Computed values

Mn-decorated Σ13(510)/[001] STGB in bcc-Mo, 1.32 solute atoms per nm²; r2SCAN meta-GGA (remark: this method missed its lab check); segregation energy at the most stable site, relative to the most stable site in bulk Mo (negative = bound) -0.41 eV